Calculations on KInHfTe3 [P2_1/m, No. 11] with r2SCAN+rVV10 yield a calculated Eg^dir (with SOC) of 0.41 eV. Calculations on Rb6ICl5 [C2/m, No. 12] with r2SCAN+rVV10 yield a calculated Eg^dir (with SOC) of 4.60 eV. With r2SCAN+rVV10, we obtain for NaGaTe2 [I4/mcm, No. 140] a calculated Eg^dir (with SOC) of 0.63 eV. Calculations on C4H8F2O6Pb2S2 [C2/c] with r2SCAN+rVV10 yield a calculated Eg^dir (with SOC) of 4.45 eV.